Simulation summary

* amorphous SiO2 surface with 4.1 OH groups per nm², band of the bend of OH bonded to Si (mixed with the Si-O stretch of OH bonded to Si; motion of the slab's own bonds; one mode per cell) at the reacting site after the step O-H* + O-Ru(EtCp)* → (O)2Ru* + EtCpH (earlier: Ru(EtCp)(dmpd) binds at O-H and loses dmpd as Hdmpd; dmpd = 2,4-dimethylpentadienyl), computational cell 1.5 nm² in area: r2SCAN+rVV10 (remark: such values missed their lab check in r2SCAN+rVV10; one small patch, and a learned potential made the glass; the product may have lower forms) vibrational frequency in the harmonic approximation 836 cm-1
* amorphous InGaZnO4 with 6.9 OH per nm², band of the bend of OH bonded to Ga and In (the lower in wavenumber of 2 such; one mode per cell) at the reacting site after the step O-H* + SiH3(NiPr2) → O-SiH3* + HNiPr2, 1.2 nm² cell: r2SCAN+rVV10 (remark: such values missed their lab check in r2SCAN+rVV10; one small patch, and a learned potential made the glass; the product may have lower forms; less sure, as it couples to atoms that were held) vibrational frequency in the harmonic approximation 428 cm-1, ν̃_harm with H replaced by ²H 312 cm-1
* Si(110) covered with hydrogen except at the reacting site, band of the antisymmetric Ge-H stretch of GeH3 bonded to Si (one mode per cell) at the reacting site after the step Ge2H6(g) → GeH3* + GeH3* (at two bonded surface atoms (bare Si and bare Ge)), computational cell 1.3 nm² in area: r2SCAN+rVV10 (remark: the product may have lower forms) vibrational frequency in the harmonic approximation 2125 cm-1, Morse-corrected vibrational frequency 2047 cm-1, ν̃_harm with H replaced by ²H 1515 cm-1